{"formula": "TaCo3", "sg": "P6_3/mmc, #194", "case": "pressurized to 5 GPa", "xc": "RPBE", "remark": "doubtful: it includes the strain energy of another functional's geometry", "enthalpy relative to the R-3m phase [meV/atom]": 11.81}
{"formula": "GaSb", "sg": "Pa-3", "case": "at 2 GPa", "xc": "PET-OMAD-S (machine-learned potential)", "enthalpy relative to the R-3m phase [meV/atom]": -146.2}